Calculated properties

NiAg3 (Cmmm) by DFT (PBE) (remark: doubtful) -> density of states within about 0.2 eV of the Fermi level 0.577 states/eV per atom, mean Fermi velocity 4.726 10⁵ m/s
C15 HfV2 (Fd-3m), (001) plane strained biaxially by +2% by DFT (PBE) -> density of states within about 0.2 eV of the Fermi level 2.074 states/eV per atom
Mg3Si (P6_3/m) by SCAN (remark: doubtful: the k-mesh, or the interpolation on it, may be too coarse) -> density of states within about 0.2 eV of the Fermi level 0.360 states/eV per atom
Co2PGe (P-6m2) by DFT (LDA) -> density of states within about 0.2 eV of the Fermi level 0.574 states/eV per atom, mean Fermi velocity 5.158 10⁵ m/s
TiTaMo4 (P2/m), +1.5% biaxial strain in the (001) plane by DFT (LDA) -> density of states within about 0.2 eV of the Fermi level 0.715 states/eV per atom, energy relative to the unstrained cell 7.764 meV/atom, mean in-plane stress, positive in tension 5.283 GPa
LaAuAl3 (I4mm), at 6 GPa by DFT (PBEsol) -> density of states within about 0.2 eV of the Fermi level 0.243 states/eV per atom
ordered Sn0.125Ge0.75Si0.125 (R3m) by DFT (r2SCAN) -> density of states within about 0.2 eV of the Fermi level 0.011 states/eV per atom
AuCuPdSn (P3m1) by DFT (PBE) -> density of states within about 0.2 eV of the Fermi level 0.443 states/eV per atom, mean Fermi velocity 7.435 10⁵ m/s